{"formula": "tetragonal NaNi4Zn8", "sg": "I4/mmm", "xc": "DFT-r2SCAN", "relative mass increase Δm/m0 for the first Mg uptake step [%]": 12.5}
{"formula": "rhombohedral Mn4Fe3Al", "sg": "R-3m", "xc": "DFT-r2SCAN", "relative mass increase Δm/m0 for the first Mg uptake step [%]": 16.4}
{"formula": "cubic perovskite SrCoO3", "sg": "Pm-3m", "xc": "DFT-r2SCAN", "relative mass increase Δm/m0 for the first Mg uptake step [%]": 3.1}
{"formula": "cubic Hf2TcIn", "sg": "Fm-3m", "xc": "DFT-r2SCAN", "relative mass increase Δm/m0 for the first Mg uptake step [%]": 21.3}